Calculated properties

crystal & system & method & remark & E$_{seg}$ relative to the most stable site in bulk Mo (negative if bound) [eV] \\
\hline
interstitial H at the asymmetric 52.2° grain boundary (3 -4 0)/(2 -11 10) (Σ75) in bcc Mo & site ranked 24 of 210 from the most stable by a learned potential, 0.67 solute atoms per nm² & r2SCAN & not checked against measurements & -0.63 \\